Computed values

Rb2RuCl4Br2(100) slab [I4/mmm], thickness t = 14.2 Å
functional: HSE06
maximum site-projected spin moment: 1.567 μ_B

Rb2YScS4, (11-20)-oriented film, approx. thickness 8 Å, Cs instead of the outermost Rb
functional: LDA
CBM depth below vacuum: 2.49 eV

CoAsTe [P2_13], substitutional selenium impurity at the arsenic site (Se_As), 1 out of 16
functional: r2SCAN
substitution energy E_sub: 0.09 eV

Ba2GeSe4 [P21/m], Sn substituting for Ge, 1 in 4
functional: SOGGA
remark: doubtful: it includes the strain energy of another functional's geometry
substitution energy E_sub: 0.10 eV